First-principles data

Within PBEsol, Si: silicon with 3 B added and 4 Si removed, in charge state −2, structure a63e53 is found to have an energy from the start of 0.03 eV.